Computed values

CaScHf2ON3 (P4/nmm) | DFT-PBEsol | shear elastic modulus: 149 GPa | E-modulus: 359 GPa
A15 Mo3Pt | DFT-r2SCAN | ΔHf: -0.11 eV/atom
Cl4Cs2Hg (Pnma), (102) facet | r2SCAN+rVV10 | E_surf: 0.22 J/m²
C5TiW4 (P6_3/mmc) | DFT-r2SCAN | density ρ: 13.62 g cm⁻³ | decomposition energy ΔEd (compound minus competing phases): -4 meV atom⁻¹ | cohesive energy Ec: 7.82 eV/atom | total density of states (TDOS) at EF: 0.12 per eV per atom